Simulation summary

With LDA, we obtain for geikielite (MgTiO3) (space group R-3) (remark: doubtful) a hole conductivity effective mass (directional harmonic mean) of 2.224 m_0.

Calculations on dolomite CaMgC₂O₆ (space group R3̄) (-2% (0001) biaxial strain) with r2SCAN (remark: doubtful) yield a hole conductivity effective mass (directional harmonic mean) of 3.890 m_0.

Calculations on LiYSe2 (space group R-3m) with LDA yield a hole conductivity effective mass (directional harmonic mean) of 0.582 m_0.

Calculations on ordered In₀.₅Al₀.₅N (space group Pmc2₁) (in the GaAlN₂ lattice) with r²SCAN+D3(BJ) yield a hole conductivity effective mass (directional harmonic mean) of 0.877 m_0.

With WC, we obtain for the gallium phosphide GaP (2 GPa) a hole conductivity effective mass (directional harmonic mean) of 0.212 m_0. In the lab, GaP (zincblende, F-43m) at ambient pressure shows a hole mass of 0.5 m_e (300 K).

Calculations on Li₈TeO₃ (space group Pm3̄m) with r2SCAN (remark: doubtful) yield a hole conductivity effective mass (directional harmonic mean) of 1.083 m_0.

Calculations on rock-salt CaS with PBE+D4 yield a hole conductivity effective mass (directional harmonic mean) of 0.492 m_0.

Calculations on In2AlSb3 (space group Imm2) with PBEsol (remark: doubtful: the gap is so narrow that the bands may be inverted) yield a hole conductivity effective mass (directional harmonic mean) of 0.044 m_0.

With PBEsol, we obtain for K4Li4Te3S (space group I4mm) (remark: doubtful) a hole conductivity effective mass (directional harmonic mean) of 0.698 m_0.

With r2SCAN, we obtain for MgCd2Te3 (space group I-4m2) a hole conductivity effective mass (directional harmonic mean) of 0.295 m_0.

Calculations on GaAl2N3 (space group I4/mmm) (+3% uniaxial strain along [100], other dimensions held) with PBEsol (remark: doubtful) yield a hole conductivity effective mass (directional harmonic mean) of 0.553 m_0.

Calculations on galena (PbS) with r2SCAN yield a hole conductivity effective mass (directional harmonic mean) of 0.143 m_0. Measurements on it find a hole mass of 0.1 m_e (halite, density-of-states).

Calculations on Tl₂SiF₆ (space group Fm3̄m) with GLLB-SC yield a hole conductivity effective mass (directional harmonic mean) of 1.541 m_0.

With LDA, we obtain for the beryllium zinc sulfide BeZnS₂ (space group P4̄m2) a hole conductivity effective mass (directional harmonic mean) of 0.422 m_0.

Calculations on the thallium cadmium chloride Tl₂CdCl₄ (space group I4/mmm) (in the Cs₂CdCl₄ lattice) with r2SCAN (remark: doubtful) yield a hole conductivity effective mass (directional harmonic mean) of 1.510 m_0.

With GFN1-xTB (tight binding), we obtain for BN (space group F-43m) (at 4 GPa) a hole conductivity effective mass (directional harmonic mean) of 0.741 m_0.

Calculations on Li₂CN₂ (space group I4/mmm) (9 GPa) with rSCAN yield a hole conductivity effective mass (directional harmonic mean) of 1.019 m_0.

Calculations on minrecordite (CaZnC₂O₆) with PBEsol yield a hole conductivity effective mass (directional harmonic mean) of 2.180 m_0, a G_VRH of 40.35 GPa, a Hill-averaged Young's modulus of 107.0 GPa, a stiffness matrix element C11 of 198.3 GPa and a stiffness matrix element C12 of 90.54 GPa.

Calculations on zinc-blende ZnSe (space group F-43m) with PBE yield a hole conductivity effective mass (directional harmonic mean) of 0.218 m_0, a G_VRH of 27.18 GPa, a Hill-averaged Young's modulus of 70.34 GPa, a stiffness matrix element C11 of 79.77 GPa and a stiffness matrix element C12 of 45.48 GPa. When ZnSe (F-43m) is measured, the hole mass is 0.6 m_e (density-of-states), the shear modulus is 29.1 GPa, the Young's modulus is 70 GPa, the C11 is 80.96 GPa (single crystal) and the C12 is 50.2 GPa (cubic, single crystal, 298 K).

With LDA, we obtain for hexagonal La₂O₂S (space group P3̄m1) (+2.4% biaxial strain parallel to (0001), zero out-of-plane strain) a hole conductivity effective mass (directional harmonic mean) of 1.679 m_0.

Calculations on SrGaSiH (space group P3m1) (+2% biaxial strain parallel to (0001), zero out-of-plane strain) with PBE+D3(BJ) (remark: doubtful: the gap is so narrow that the bands may be inverted) yield a hole conductivity effective mass (directional harmonic mean) of 0.588 m_0.

Calculations on the gallium aluminum arsenide Ga₂AlAs₃ (space group I4̄m2) with LDA yield a hole conductivity effective mass (directional harmonic mean) of 0.128 m_0.

With r2SCAN, we obtain for cubic double perovskite Pb₂MgWO₆ (in the Ba₂MgWO₆ lattice) (remark: doubtful) a hole conductivity effective mass (directional harmonic mean) of 0.816 m_0.

Calculations on Sr₂ClF₃ (space group Pn3̄m) with LDA (remark: doubtful) yield a hole conductivity effective mass (directional harmonic mean) of 1.337 m_0.

With PBEsol, we obtain for B3P2Sb (space group Imm2) a hole conductivity effective mass (directional harmonic mean) of 0.281 m_0.

Calculations on KLaS2 (space group R-3m) with PBEsol+D3(BJ) yield a hole conductivity effective mass (directional harmonic mean) of 0.765 m_0.

With PBE, we obtain for BAlN2 (space group R-3m) (remark: doubtful) a hole conductivity effective mass (directional harmonic mean) of 0.659 m_0.

With LDA, we obtain for ordered Sc₀.₅Al₀.₅N (space group P4/mmm) (+2.4% strain applied along the [110] axis) a hole conductivity effective mass (directional harmonic mean) of 0.263 m_0, a strain-induced change in total energy of 6.050 meV per atom and a uniaxial stress (+ tensile, − compressive) of 8.030 GPa.

Calculations on ordered Mg₀.₅Zn₀.₅Se (space group P3m1) (+2% (0001) biaxial strain) with LDA yield a hole conductivity effective mass (directional harmonic mean) of 0.321 m_0.

With r2SCAN, we obtain for layered alpha-LiAlO₂ (+1.6% (112̄0) biaxial strain) (remark: doubtful) a hole conductivity effective mass (directional harmonic mean) of 1.718 m_0.

Calculations on moissanite-6H (SiC) (+1.5% strain applied along the [0001] axis) with PBE+D3(BJ) yield a hole conductivity effective mass (directional harmonic mean) of 0.704 m_0, a strain-induced change in total energy of 3.514 meV per atom and a uniaxial stress (+ tensile, − compressive) of 7.887 GPa. Experiment gives SiC (6H, P63mc) a hole mass of 1 m_e (p-type, Hall measurements).

Calculations on Cs2AgSbCl6 double perovskite (space group Fm-3m) (at 6 GPa) with MS2 yield a hole conductivity effective mass (directional harmonic mean) of 0.311 m_0.